- first TS in the In-As bond-breaking reaction of HF₂⁻(aq) with the InAs model cluster In(OH)₂(H₂O)-AsH₂, 3 further explicit waters, etchant at 1 mol/L, a path on which the metal first binds the new group; at this point: In-F forms: ωB97M-V/SMD//B3LYP-D4 Wiberg bond order (WBO) of the indium–arsenic bond to the leaving group 0.99, IAO charge on the central In atom 1.30 e, IAO-derived partial atomic charge on the As being displaced -0.12 e, Wiberg index of the developing In···F bond 0.13
- the second intermediate in the aqueous oxidation of the In-As bond of In(OH)2(H2O)-AsH2 (a cluster model of InAs) by H2O2 with H3O⁺, 3 further explicit waters, etchant at 1 mol/L, its parts already together, multistep oxidation; at this point: with the bond whole and no new group other than water on the metal after the oxidant has split: ωB97M-V/SMD//B3LYP-D4 Wiberg bond order (WBO) of the indium–arsenic bond to the leaving group 0.60, IAO charge on the central In atom 1.45 e, IAO-derived partial atomic charge on the As being displaced 0.79 e
- third transition state in the aqueous oxidation of the In-As bond of In(OH)2(H2O)-AsH2 (a cluster model of InAs) by H2O2 with H3O⁺, 3 further explicit waters, etchant at 1 mol/L, its parts already together, multistep oxidation; at this point: In-O forms: ωB97M-V/SMD//B3LYP-D4 Wiberg bond order (WBO) of the indium–arsenic bond to the leaving group 0.54, IAO charge on the central In atom 1.47 e, IAO-derived partial atomic charge on the As being displaced 0.78 e, Wiberg index of the developing In···O bond 0.08
- first intermediate along the pathway for aqueous In–As cleavage by HF in InAs modeled as the In(OH)₂(H₂O)-AsH₂ cluster, 3 further explicit waters, etchant at 1 mol/L, a path on which the metal first binds the new group; at this point: with the bond whole and a new group other than water on the metal: ωB97M-V/SMD//B3LYP-D4 Wiberg bond order (WBO) of the indium–arsenic bond to the leaving group 0.95, IAO charge on the central In atom 1.29 e, IAO-derived partial atomic charge on the As being displaced -0.16 e, In-F Wiberg bond order (new bond) 0.18